Task: estimate the rSCAN result for NaLiN2O6 (R-3) (remark: doubtful: it includes the strain energy of another functional's geometry).
Answer: energy of mixing from NaNO3 and LiNO3 in the R-3c structure 0.714 meV/atom